Calculations on the gas-phase dissociative electron attachment e⁻ + AlMe3(py) → AlMe2(py)⁻ + CH3 (py: pyridine) with ωB97M-V//ωB97X-D3(BJ) (remark: not checked against measurements; a ground state's spin is unsure; spin-contaminated) yield a thermochemical threshold at 0 K of 2.91 eV.

With PBE0-D3(BJ)//ωB97X-D3(BJ), we obtain for dissociative electron capture by gaseous Ir(O)H2 to give Ir(O)H + H⁻ (remark: not checked against measurements) a thermochemical threshold at 0 K of 2.27 eV.

Calculations on the gas-phase reaction e + MnH(CO)3 → Mn(CO)3 + H⁺ + 2e with CCSD(T)//ωB97X-D3(BJ) (remark: not checked against measurements; some of this molecule's thresholds have a large triples correction; a ground state's spin is unsure; spin-contaminated) yield a thermochemical threshold at 0 K of 16.19 eV.

With ωB97M-V//ωB97X-D3(BJ), we obtain for the dipolar dissociation (DD) channel e⁻ + C2H2 → [C2H]⁻ + H⁺ + e⁻ (gas phase) (parent molecule: acetylene) (remark: not checked against measurements) a thermochemical threshold at 0 K of 16.12 eV.

Calculations on the gas-phase dissociative ionization e⁻ + Rh(hfac)(C2H4) → Rh(C2H4)⁺ + hfac + 2 e⁻ (hfac: hexafluoroacetylacetonato) with PBE0-D3(BJ)//ωB97X-D3(BJ) (remark: not checked against measurements) yield a thermochemical threshold at 0 K of 10.80 eV.

Calculations on dissociative attachment (e + SiBr → Si⁻ + Br, gas phase) with B2GP-PLYP-D3(BJ)//ωB97X-D3(BJ) (remark: not checked against measurements) yield a thermochemical threshold at 0 K of 2.45 eV.

Calculations on the gas-phase dissociative ionization e⁻ + nOctSH → CH3CH2CH2CH2CH2CH2CH2CH2S + H⁺ + 2 e⁻ (parent molecule: 1-octanethiol) with B2GP-PLYP-D3(BJ)//ωB97X-D3(BJ) (remark: not checked against measurements) yield a thermochemical threshold at 0 K of 17.13 eV.

With CCSD(T)//ωB97X-D3(BJ), we obtain for the gas-phase dissociative ionization e⁻ + GeI → Ge + I⁺ + 2 e⁻ (remark: not checked against measurements; an atom's spin-orbit lowering may be too small) a thermochemical threshold at 0 K of 13.03 eV.

Calculations on the gas-phase EI fragmentation IrOBr + e⁻ → [IrO]⁺ + Br + 2e⁻ with B2GP-PLYP-D3(BJ)//ωB97X-D3(BJ) (remark: not checked against measurements) yield a thermochemical threshold at 0 K of 13.16 eV.

Calculations on the gas-phase dissociative electron attachment e⁻ + SeH(SMe) → SeH⁻ + SMe with CCSD(T)//ωB97X-D3(BJ) (remark: not checked against measurements) yield a thermochemical threshold at 0 K of 0.18 eV.

Calculations on the gas-phase ion-pair formation e⁻ + BMe3(NMe3) → BMe2(NMe3)⁺ + CH3⁻ + e⁻ with B2GP-PLYP-D3(BJ)//ωB97X-D3(BJ) (remark: not checked against measurements) yield a thermochemical threshold at 0 K of 8.13 eV.

With PBE0-D3(BJ)//ωB97X-D3(BJ), we obtain for the gas-phase dissociative ionization e⁻ + Mo(MeCp)(CO)2 → Mo(CO)2⁺ + MeCp + 2 e⁻ (remark: not checked against measurements) a thermochemical threshold at 0 K of 11.35 eV.